Calculations on an M-phase (P21/c) Hf₀.₅Zr₀.₅O₂ (1̄11) film with 5 layers of metal ions and vacuum on both sides (alternating Hf/Zr planes, under +3% in-plane biaxial strain, no adsorbates) with r²SCAN+rVV10 (remark: not checked against measurements) yield a surface energy (mean of both faces, relative to the equally strained crystal) of 1.5 J/m^2, an E − E_bulk(monoclinic P21/c, unstrained) of 518.5 meV per cation, a bulk energy difference ΔE (equally strained parent crystal minus unstrained monoclinic P21/c) of 73.4 meV per cation and an absolute electrostatic potential energy difference between the vacuum regions on either side of the slab of 0.01 eV. With r²SCAN on r²SCAN+rVV10 geometries, we obtain for an unsupported 5-cation-layer HfO₂ (101) slab cleaved from the tetragonal P42/nmc phase (indices referred to a 3.6 × 3.6 × 5.2 Å cell, 1 × (2 N substituting for 3 O) per 45 Å² surface cell on each side) (remark: not checked against measurements; it may have no barrier to the lower form; only metastable) a surface energy (mean of both faces, relative to the crystal and free NH3 and H2O at 0 K) of 3.2 J/m^2, an E_rel w.r.t. bulk monoclinic P21/c, NH₃(g) and H₂O(g) at 0 K of 1027.4 meV per cation, an energy of the substituted film plus released H₂O minus that of the bare film plus consumed NH₃, per 3 O replaced by 2 N of 5.127 eV and an absolute electrostatic potential energy difference between the vacuum regions on either side of the slab of 0.00 eV.